Calculated properties

Compound & Space group & Method & Result \\
\hline
hexagonal Co$_3$Pd & P6$_3$/mmc & DFT (PBEsol) & electrical resistivity along the a axis at 300 K 2.6 μΩ cm; resistivity parallel to c at 300 K 3.1 μΩ cm \\
WSi & P4/nmm & DFT (r2SCAN) & electrical resistivity along the a axis at 300 K 15 μΩ cm; resistivity parallel to c at 300 K 16 μΩ cm \\
orthorhombic Pd$_5$Al & Pnma & DFT (PBEsol) & electrical resistivity along the a axis at 300 K 10 μΩ cm; resistivity ρ$_b$ at T = 300 K 8.9 μΩ cm; resistivity parallel to c at 300 K 8.8 μΩ cm \\